Computed values

We ran PBE0-D3(BJ) on the gas-phase reaction SiF3(OiPr) → SiF2(OiPr) + F and found that its bond dissociation enthalpy at 298 K is 656.3 kJ/mol and its ΔS of reaction at T = 298 K and p = 1 bar is 149 J/(mol K).

When the gas-phase reaction Ir(allyl)(cod) → Ir(allyl) + cod (cod: 1,5-cyclooctadiene) is calculated with r2SCAN-D4//PBE0-D3(BJ) (remark: not checked against measurements), the bond dissociation enthalpy at 298 K is 398.2 kJ/mol.

When the gas-phase reaction AlH3(SMe2) → AlH3 + Me2S is calculated with CCSD(T)//PBE0-D3(BJ), the bond dissociation enthalpy at 298 K is 86.9 kJ/mol.

When the gas-phase reaction GeCl4(NCMe) → GeCl4 + MeCN (NCMe: acetonitrile) is calculated with r2SCAN-D4//PBE0-D3(BJ) (remark: not checked against measurements; a ligand is only loosely held), the bond dissociation enthalpy at 298 K is 7.1 kJ/mol.

When the gas-phase reaction MoF3Cl2 → MoF3Cl + Cl is calculated with ωB97M-V//PBE0-D3(BJ), the bond dissociation enthalpy at 298 K is 230.0 kJ/mol, the reaction Gibbs energy, ΔrG, at T = 298 K and p = 1 bar is 188 kJ/mol, the reaction Gibbs energy, ΔrG, at T = 500 K and p = 1 bar is 160 kJ/mol and the reaction Gibbs energy, ΔrG, at T = 700 K and p = 1 bar is 133 kJ/mol.

We ran r2SCAN-D4//PBE0-D3(BJ) on the gas-phase reaction SnF4(NHMe2) → SnF4 + HNMe2 (remark: not checked against measurements) and found that its bond dissociation enthalpy at 298 K is 143.0 kJ/mol.

We ran CCSD(T)//PBE0-D3(BJ) on the gas-phase reaction ZrI(OMe)3 → Zr(OMe)3 + I (remark: not checked against measurements) and found that its bond dissociation enthalpy at 298 K is 359.6 kJ/mol.

We ran r2SCAN-D4//PBE0-D3(BJ) on the gas-phase reaction GeCl2(NMe2)2 → GeCl2(NMe2) + NMe2 (remark: not checked against measurements) and found that its bond dissociation enthalpy at 298 K is 253.1 kJ/mol.

When the gas-phase reaction BaCl2 → BaCl + Cl is calculated with ωB97M(2)//PBE0-D3(BJ) (remark: not checked against measurements), the bond dissociation enthalpy at 298 K is 475.1 kJ/mol.

When the gas-phase reaction Mo(PhEt)2 → Mo(PhEt) + PhEt (PhEt: ethylbenzene) is calculated with PBE0-D3(BJ) (remark: not checked against measurements), the bond dissociation enthalpy at 298 K is 351.2 kJ/mol and the ΔS of reaction at T = 298 K and p = 1 bar is 213 J/(mol K).

We ran ωB97M-V//PBE0-D3(BJ) in PySCF on the gas-phase reaction Cu(NMe2) → Cu + NMe2 (remark: not checked against measurements) and found that its bond dissociation enthalpy at 298 K is 175.3 kJ/mol.

When the gas-phase reaction ReCp(CO)2(CNMe) → ReCp(CO)(CNMe) + CO (CNMe: methyl isocyanide) is calculated with CCSD(T)//PBE0-D3(BJ) (remark: not checked against measurements; a ground state's spin is unsure), the bond dissociation enthalpy at 298 K is 282.5 kJ/mol.

We ran CCSD(T)//PBE0-D3(BJ) on the gas-phase reaction InBr3(NMe3) → InBr3 + NMe3 and found that its bond dissociation enthalpy at 298 K is 150.0 kJ/mol.

When the gas-phase reaction GaH3(OMe2) → GaH3 + Me2O is calculated with ωB97M(2)//PBE0-D3(BJ) (remark: this method missed its lab check), the bond dissociation enthalpy at 298 K is 66.7 kJ/mol.

We ran ωB97M(2)//PBE0-D3(BJ) on the gas-phase reaction NbCl5(C2H4) → NbCl5 + C2H4 (remark: not checked against measurements) and found that its bond dissociation enthalpy at 298 K is 26.5 kJ/mol.

When the gas-phase reaction Pt(CO)3 → Pt(CO)2 + CO is calculated with ωB97M(2)//PBE0-D3(BJ) (remark: not checked against measurements), the bond dissociation enthalpy at 298 K is 87.2 kJ/mol.

We ran r2SCAN-D4//PBE0-D3(BJ) on the gas-phase reaction SF3 → SF2 + F (remark: not checked against measurements) and found that its bond dissociation enthalpy at 298 K is 279.9 kJ/mol.

When the gas-phase reaction Ge(NEtMe)4 → Ge(NEtMe)3 + NEtMe is calculated with ωB97M-V//PBE0-D3(BJ) (remark: not checked against measurements), the bond dissociation enthalpy at 298 K is 313.3 kJ/mol, the reaction Gibbs energy, ΔrG, at T = 298 K and p = 1 bar is 245 kJ/mol, the reaction Gibbs energy, ΔrG, at T = 500 K and p = 1 bar is 199 kJ/mol and the reaction Gibbs energy, ΔrG, at T = 700 K and p = 1 bar is 154 kJ/mol.

When the gas-phase reaction VMeCl3 → VCl3 + Me is calculated with PBE0-D3(BJ), the bond dissociation enthalpy at 298 K is 168.3 kJ/mol and the ΔS of reaction at T = 298 K and p = 1 bar is 152 J/(mol K).

When the gas-phase reaction CF3 → CF2 + F is calculated with ωB97M(2)//PBE0-D3(BJ), the bond dissociation enthalpy at 298 K is 347.2 kJ/mol.

We ran r2SCAN-D4//PBE0-D3(BJ) on the gas-phase reaction InBr2 → InBr + Br (remark: not checked against measurements) and found that its bond dissociation enthalpy at 298 K is 162.0 kJ/mol.

When the gas-phase reaction AlCpMe2 → AlCpMe + Me is calculated with ωB97M(2)//PBE0-D3(BJ) (remark: not checked against measurements), the bond dissociation enthalpy at 298 K is 328.5 kJ/mol.

We ran r2SCAN-D4//PBE0-D3(BJ) on the gas-phase reaction Ga(dmae)3 → Ga(dmae)2 + dmae (dmae: 2-dimethylaminoethoxo) (remark: not checked against measurements) and found that its bond dissociation enthalpy at 298 K is 354.1 kJ/mol.

We ran ωB97M-V//PBE0-D3(BJ) on the gas-phase reaction YCl2(OH) → YCl2 + OH (remark: not checked against measurements) and found that its bond dissociation enthalpy at 298 K is 545.9 kJ/mol, its reaction Gibbs energy, ΔrG, at T = 298 K and p = 1 bar is 503 kJ/mol, its reaction Gibbs energy, ΔrG, at T = 500 K and p = 1 bar is 474 kJ/mol and its reaction Gibbs energy, ΔrG, at T = 700 K and p = 1 bar is 444 kJ/mol.